Q: What does r²SCAN+rVV10 with spin–orbit coupling give for Nb on Mo's site in free-standing monolayer MoS2 (2H) under 2% biaxial compression (remark: such values missed their lab check)?
A: The E(0/−1) - E_VBM is 0.45 eV, the E_CBM - E(0/−1) is 1.47 eV and the position of the 0/-1 defect transition level relative to E_vac is -5.58 eV.